{"compound": "Br4 I2 K2 Te1", "space_group": "C2/m, No. 12", "system": "(001) face, film thickness 6.4 Å", "method": "vdW-DF-cx", "remark": "doubtful: it includes the strain energy of another functional's geometry", "γ_surf [J/m²]": 0.14}
{"compound": "Ag2 Ir1 Zn8", "space_group": "Immm, No. 71", "system": "(010) face, film thickness 10.1 Å", "method": "DFT (PBEsol)", "γ_surf [J/m²]": 1.15}
{"compound": "Be2 Hg1 S4 Zn1", "space_group": "Cm, No. 8", "system": "(010) face, film thickness 3.7 Å", "method": "DFT (r2SCAN)", "γ_surf [J/m²]": 0.25}
{"compound": "As1 Cr1 Rh1", "space_group": "P6̄2m, No. 189", "system": "(101̄0) face, film thickness 16.6 Å", "method": "AM05", "remark": "not the ground state; doubtful: it includes the strain energy of another functional's geometry", "γ_surf [J/m²]": 1.64}
{"compound": "Bi1 S4 Sr3", "space_group": "I4/mmm, No. 139", "system": "(100) face, film thickness 12.0 Å", "method": "MACE-MPA-0 (machine-learned potential)", "γ_surf [J/m²]": 0.26}
{"compound": "Ba3Mg2", "space_group": "P4/mmm", "system": "(110) surface, 9.1 Å film", "method": "MACE-MPA-0 (machine-learned potential)", "γ_surf [J/m²]": 0.32}
{"compound": "Ag1 As1 Ca1 O4", "space_group": "I4̄, No. 82", "system": "(100) face, film thickness 11.1 Å", "method": "MACE-MPA-0 (machine-learned potential)", "γ_surf [J/m²]": 0.53}
{"compound": "B4 Dy1 W1", "space_group": "Pbam, No. 55", "system": "(010) face, film thickness 11.6 Å", "method": "DFT (PBEsol)", "γ_surf [J/m²]": 2.86}
{"compound": "Co1 Ni2 Zn1", "space_group": "R3̄m, No. 166", "system": "(101̄0) face, film thickness 5.1 Å", "method": "SevenNet-l3i5 (machine-learned potential)", "γ_surf [J/m²]": 1.79}
{"compound": "ScZrN2", "space_group": "P4/mmm", "system": "(110) surface, 4.5 Å film", "method": "DFT-LDA", "remark": "doubtful: it includes the strain energy of another functional's geometry", "γ_surf [J/m²]": 1.83}
{"compound": "Ti2PtNiAl2", "space_group": "P-6m2", "system": "(11-20) surface, 4.3 Å film", "method": "hybrid DFT (HSE06)", "remark": "doubtful: it includes the strain energy of another functional's geometry", "γ_surf [J/m²]": 2.01}
{"compound": "Cr1 Cs4 Te4", "space_group": "I4̄2m, No. 121", "system": "(110) face, film thickness 10.6 Å", "method": "BEEF-vdW", "remark": "doubtful: it includes the strain energy of another functional's geometry", "γ_surf [J/m²]": 0.24}
{"compound": "Cd2 O1 S1", "space_group": "Cm, No. 8", "system": "(010) face, film thickness 7.7 Å", "method": "MACE-MPA-0 (machine-learned potential)", "γ_surf [J/m²]": 0.38}
{"compound": "Lu2Te3", "space_group": "Fddd", "system": "(001) surface, 6.3 Å film", "method": "DFT (r2SCAN)", "γ_surf [J/m²]": 0.46}
{"compound": "Hf1 In1 Pt1 Rh1", "space_group": "I4̄m2, No. 119", "system": "(100) face, film thickness 8.4 Å", "method": "DFT (PBEsol)", "γ_surf [J/m²]": 1.82}
{"compound": "O3 Te1", "space_group": "R3̄c, No. 167", "system": "(101̄0) face, film thickness 4.3 Å", "method": "DFT (PBEsol)", "remark": "doubtful: the cells may differ in a second way, such as a distortion that only some of them made, so their differences needn't come from the stated change", "γ_surf [J/m²]": 0.63}